Computed values

Task: estimate the PET-OMat-S (machine-learned potential) result for MgPd3Cu2 [P-3m1].
Answer: G_VRH 45.96 GPa, modulus of elasticity (Hill average) 123.4 GPa, C11 223.2 GPa, C12 96.71 GPa, C13 73.48 GPa and C33 241.2 GPa

Task: estimate the MACE-MPA-0+D3(BJ) (machine-learned potential) result for BaCaLaNbO6 [I-4].
Answer: largest normal-mode wavenumber at the simulation cell's Brillouin-zone center 749.9 cm-1